Crystal	Space group	Functional	Result
MoHf5N6	C2/m	DFT-r2SCAN	Hf 5d orbital occupancy per atom 2.3; occupied Hf 5d band centre relative to EF -5.24 eV; Mo 4d orbital occupancy per atom 4.9; occupied Mo 4d band centre relative to EF -3.34 eV; N 2p orbital occupancy per atom 4.1; occupied N 2p band centre relative to EF -6.10 eV
NdLiGe2	Pnma	DFT-r2SCAN	Nd 5d orbital occupancy per atom 2.2; occupied Nd 5d band centre relative to EF -2.48 eV; Ge 4s orbital occupancy per atom 1.4; occupied Ge 4s band centre relative to EF -8.86 eV; Ge 4p orbital occupancy per atom 3.0; occupied Ge 4p band centre relative to EF -2.92 eV
double perovskite MnNiNd2O6	-	r2SCAN+U	O 2p orbital occupancy per atom 5.0; band center ε_2p − E_VBM of occupied O states -2.68 eV
Yb3Ge5	P-62m	DFT-r2SCAN	Ge 4p orbital occupancy per atom 2.7; occupied Ge 4p band centre relative to EF -2.92 eV
CsRbPo5	Cm	r2SCAN+rVV10	Cs 5p orbital occupancy per atom 6.0; occupied Cs 5p band centre relative to EF -9.02 eV; Rb 4p orbital occupancy per atom 6.0; occupied Rb 4p band centre relative to EF -11.82 eV; Po 6p orbital occupancy per atom 4.3; occupied Po 6p band centre relative to EF -2.39 eV
ordered SrPt2Ga0.5Al1.5	P-4m2	DFT-r2SCAN	Al 3p orbital occupancy per atom 2.2; occupied Al 3p band centre relative to EF -3.37 eV
Cs2VCl5F	I4mm	r2SCAN+U+rVV10	Cs 5p orbital occupancy per atom 6.0; band center ε_5p − E_VBM of occupied Cs states -6.09 eV; V 3d orbital occupancy per atom 3.0; band center ε_3d − E_VBM of occupied V states -2.68 eV; Cl 3p orbital occupancy per atom 5.5; band center ε_3p − E_VBM of occupied Cl states -1.63 eV
YB2C	Pbam	DFT-r2SCAN	Y 4d orbital occupancy per atom 1.9; occupied Y 4d band centre relative to EF -3.93 eV; B 2p orbital occupancy per atom 2.4; occupied B 2p band centre relative to EF -5.05 eV; C 2p orbital occupancy per atom 3.3; occupied C 2p band centre relative to EF -5.09 eV
Al6VNb	P4/mmm	DFT-r2SCAN	Nb 4d orbital occupancy per atom 4.8; occupied Nb 4d band centre relative to EF -2.26 eV; V 3d orbital occupancy per atom 4.2; occupied V 3d band centre relative to EF -1.45 eV; Al 3p orbital occupancy per atom 2.1; occupied Al 3p band centre relative to EF -3.95 eV
CaLa5Y6	C2/m	DFT-r2SCAN	La 5d orbital occupancy per atom 2.5; occupied La 5d band centre relative to EF -1.01 eV; La 4f orbital occupancy per atom 0.1; occupied La 4f band centre relative to EF -0.66 eV; Y 4d orbital occupancy per atom 1.9; occupied Y 4d band centre relative to EF -0.95 eV
Ga2Ba4O	P21/m	r2SCAN+rVV10	O 2p orbital occupancy per atom 5.2; occupied O 2p band centre relative to EF -3.90 eV
Co5LaSi3	Cmcm	DFT-r2SCAN	La 5d orbital occupancy per atom 2.3; occupied La 5d band centre relative to EF -2.76 eV; La 4f orbital occupancy per atom 0.2; occupied La 4f band centre relative to EF -1.88 eV; Co 3d orbital occupancy per atom 7.9; occupied Co 3d band centre relative to EF -2.32 eV
CaYPdPt	Amm2	DFT-r2SCAN	Y 4d orbital occupancy per atom 1.9; occupied Y 4d band centre relative to EF -2.67 eV; Pd 4d orbital occupancy per atom 9.5; occupied Pd 4d band centre relative to EF -3.08 eV; Pt 5d orbital occupancy per atom 9.2; occupied Pt 5d band centre relative to EF -3.30 eV
AgBa2O2Cl2	I4/mmm	DFT-r2SCAN	Cl 3p orbital occupancy per atom 5.7; occupied Cl 3p band centre relative to EF -3.46 eV
BaSi2P2	P42mc	DFT-r2SCAN	Ba 5p orbital occupancy per atom 6.0; band center ε_5p − E_VBM of occupied Ba states -13.49 eV; Si 3p orbital occupancy per atom 2.6; P 3p orbital occupancy per atom 4.2; band center ε_3p − E_VBM of occupied P states -2.61 eV
FeBiSe	Pbca	DFT-r2SCAN	Se 4p orbital occupancy per atom 4.7; occupied Se 4p band centre relative to EF -3.98 eV
V4Sc2Ge3C3	C2/c	DFT-r2SCAN	C 2p orbital occupancy per atom 3.3; occupied C 2p band centre relative to EF -3.99 eV
Ti5Te6Se2	C2/m	r2SCAN+rVV10	Se 4p orbital occupancy per atom 4.5; occupied Se 4p band centre relative to EF -3.36 eV
Pt2Cu5Zn	Pbam	DFT-r2SCAN	Pt 5d orbital occupancy per atom 9.3; occupied Pt 5d band centre relative to EF -3.34 eV; Cu 3d orbital occupancy per atom 9.8; occupied Cu 3d band centre relative to EF -2.63 eV; Zn 3d orbital occupancy per atom 10; occupied Zn 3d band centre relative to EF -7.42 eV
orthorhombic BaI2	Pnma	r2SCAN+rVV10	Ba 5p orbital occupancy per atom 6.0; band center ε_5p − E_VBM of occupied Ba states -12.30 eV; I 5p orbital occupancy per atom 5.7; band center ε_5p − E_VBM of occupied I states -1.25 eV
AlPoBr	P21/c	r2SCAN+rVV10	Al 3p orbital occupancy per atom 1.7; Po 6p orbital occupancy per atom 4.2; band center ε_6p − E_VBM of occupied Po states -1.73 eV; Br 4p orbital occupancy per atom 5.4; band center ε_4p − E_VBM of occupied Br states -2.47 eV
AlPdCa	P-62m	DFT-r2SCAN	Pd 4d orbital occupancy per atom 9.5; occupied Pd 4d band centre relative to EF -3.43 eV; Al 3p orbital occupancy per atom 2.5; occupied Al 3p band centre relative to EF -2.59 eV
Y2Co3CuGe4	P-4m2	DFT-r2SCAN	Ge 4s orbital occupancy per atom 1.4; occupied Ge 4s band centre relative to EF -9.11 eV; Ge 4p orbital occupancy per atom 3.1; occupied Ge 4p band centre relative to EF -3.42 eV
BiRbCs2F6	Fm-3m	DFT-r2SCAN	Cs 5p orbital occupancy per atom 6.0; band center ε_5p − E_VBM of occupied Cs states -7.02 eV; Rb 4p orbital occupancy per atom 6.0; band center ε_4p − E_VBM of occupied Rb states -8.27 eV; Bi 6s orbital occupancy per atom 1.8; band center ε_6s − E_VBM of occupied Bi states -7.13 eV
ZnBi12O20 sillenite	-	DFT-r2SCAN	O 2p orbital occupancy per atom 5.0; occupied O 2p band centre relative to EF -2.33 eV
La2RuInC	P4/mmm	DFT-r2SCAN	La 5d orbital occupancy per atom 2.1; occupied La 5d band centre relative to EF -2.28 eV; La 4f orbital occupancy per atom 0.2; occupied La 4f band centre relative to EF -1.59 eV; Ru 4d orbital occupancy per atom 7.1; occupied Ru 4d band centre relative to EF -2.26 eV
LaPd2Ga3	P6/mmm	DFT-r2SCAN	Ga 4s orbital occupancy per atom 1.0; occupied Ga 4s band centre relative to EF -6.81 eV; Ga 4p orbital occupancy per atom 2.2; occupied Ga 4p band centre relative to EF -3.33 eV
La4P3S	Cmmm	r2SCAN+rVV10	La 5d orbital occupancy per atom 1.9; La 4f orbital occupancy per atom 0.2; occupied La 4f band centre relative to EF -2.22 eV; P 3p orbital occupancy per atom 3.8; occupied P 3p band centre relative to EF -2.35 eV; S 3p orbital occupancy per atom 4.6
Rh4Zr3Ca	R-3m	DFT-r2SCAN	Zr 4d orbital occupancy per atom 2.9; occupied Zr 4d band centre relative to EF -2.98 eV; Rh 4d orbital occupancy per atom 8.4; occupied Rh 4d band centre relative to EF -2.96 eV
Rh2EuGe2	I4/mmm	DFT-r2SCAN	Eu 5d orbital occupancy per atom 1.7; occupied Eu 5d band centre relative to EF -3.69 eV; Eu 4f orbital occupancy per atom 6.8; occupied Eu 4f band centre relative to EF -0.39 eV; Rh 4d orbital occupancy per atom 8.3; occupied Rh 4d band centre relative to EF -3.04 eV
Al3Ta4Zr2C3	C2/c	DFT-r2SCAN	Zr 4d orbital occupancy per atom 2.9; occupied Zr 4d band centre relative to EF -2.71 eV; Ta 5d orbital occupancy per atom 3.9; occupied Ta 5d band centre relative to EF -3.36 eV; Al 3p orbital occupancy per atom 2.4; occupied Al 3p band centre relative to EF -3.33 eV
Ga2MoTi8	Immm	DFT-r2SCAN	Ti 3d orbital occupancy per atom 2.9; occupied Ti 3d band centre relative to EF -1.31 eV; Mo 4d orbital occupancy per atom 5.6; occupied Mo 4d band centre relative to EF -2.06 eV; Ga 4s orbital occupancy per atom 1.2; occupied Ga 4s band centre relative to EF -6.79 eV